amorphous HfO2 on amorphous SiO2 (model 2), Hf atom (bonded to 6 O at 1.92 to 2.39 Å; 0.7 Å into the amorphous HfO2 from the interface) in a stack by r2SCAN ΔSCF on HSE06 geometries (remark: atoms' shifts narrowly missed their lab check; one small model of the interface; the frozen core made Hf's shifts 21% too large in test molecules) -> ΔE_B(Hf 4f) referenced to the average line position inside the a-HfO2 layer 0.06 eV
monoclinic HfO2, F-vacancy pair (F_O–V_O), charge +1, on the O site with 4 Hf at 2.14 to 2.25 Å and the O site with 3 Hf at 2.04 to 2.14 Å, atom: Hf with 5 O at 2.04 to 2.19 Å and 1 F at 2.15 Å, 2.1 Å from the defect by PBEsol ΔSCF on r2SCAN geometries (remark: such values missed their lab check, which had only other elements; the frozen core may make Hf's shifts 10 to 20% too large) -> Hf 4f BE shift vs. pristine crystal -0.03 eV